First-principles data

Formula, Symmetry, Case, Method, Result
wurtzite AlN, P63mc, -0.8% biaxial strain in the (10-10) plane, MEAM (force field), strain energy E_s 1.256 meV/atom; mean in-plane normal stress in the tension-positive convention -2.400 GPa
In3PAs2, "P3m1, No. 156", +3% (0001) biaxial strain, DFT-PBE, strain energy E_s 15.63 meV/atom; mean in-plane normal stress in the tension-positive convention 3.009 GPa
KLaTi2O6, "Amm2, No. 38", +2% (001) biaxial strain, DFT-PBEsol, strain energy E_s 10.32 meV/atom; mean in-plane normal stress in the tension-positive convention 7.043 GPa
wurtzite Si0.5Ge0.5, "P63mc, No. 186", -2.25% uniaxial deformation along [1-100], DFT-PBEsol, "strain energy E_s 5.340 meV/atom; σ (uniaxial, tension positive) -3.490 GPa"
Sn2SeTe, -, "sheet, +3% biaxial strain in its plane", PET-OMAD-S (machine-learned potential), "strain energy E_s 17.31 meV/atom; average in-plane stress σ_2D (+ tensile, − compressive) 1.819 N/m"
GaAlN2, P3m1, +1% uniaxial strain along [0001], DFT-PBEsol, "strain energy E_s 1.121 meV/atom; σ (uniaxial, tension positive) 3.420 GPa"
cubic perovskite CsCdF3, -, +2.4% uniaxial deformation along [001], DFT-PBE, "strain energy E_s 2.235 meV/atom; σ (uniaxial, tension positive) 1.495 GPa"
NaH, Fm-3m, +0.5% biaxial strain in the (001) plane, DFT-PBEsol, strain energy E_s 0.089 meV/atom; mean in-plane normal stress in the tension-positive convention 0.247 GPa
CuInSSe, Pmm2, -2.25% uniaxial strain along [100], DFT-r2SCAN, "strain energy E_s 2.733 meV/atom; σ (uniaxial, tension positive) -1.609 GPa"
CuPt-ordered GaAlAs2, R3m, "+2% biaxial strain in the (0001) plane, other dimensions held", PW91, strain energy E_s 9.288 meV/atom; mean in-plane normal stress in the tension-positive convention 3.007 GPa
LaSb5O12, R-3m, +0.5% biaxial strain in the (0001) plane, DFT-PBEsol, strain energy E_s 0.422 meV/atom; mean in-plane normal stress in the tension-positive convention 1.206 GPa
WSeTe, -, "freestanding sheet, -0.5% in-plane biaxial strain", Stillinger-Weber (force field), "strain energy E_s 0.674 meV/atom; average in-plane stress σ_2D (+ tensile, − compressive) -0.645 N/m"